crystal	symmetry	system	functional	volume per atom [Å^3/atom]
monoclinic CH₃Br	P2₁/c, No. 14	-	PET-OMat-S+D3(BJ) (machine-learned potential)	13.7
orthorhombic Ti₂W₃Ta₃	Immm, No. 71	external pressure of 8 GPa	PBEsol	15.9